Computed values

According to ωB97X-D3(BJ), gaseous GeClI3⁺ (doublet, cation of: chlorotriiodogermane) has a largest I-Ge-I angle of 117 degrees.
At the ωB97X-D3(BJ) level, gaseous GeFI3⁺ (doublet, cation of: fluorotriiodogermane) shows a largest I-Ge-I angle of 120 degrees.